Computed values

According to DFT (PBEsol), Sn2Co4CuMn in P4/mmm has a computed E$_{gap}$ of 0.0 eV.
At the hybrid DFT (HSE06) level, C$_{10}$HgMn$_2$O$_{10}$ in P$\bar{1}$ (under biaxial strain of +3% in the (010) plane) shows a computed E$_{gap}$ of 3.7 eV.